Calculated properties

Ru4Cu (space group I4/m), +5.4% shear strain between [100] and [001] by PBEsol+DMFT => theoretical band gap 0.00 eV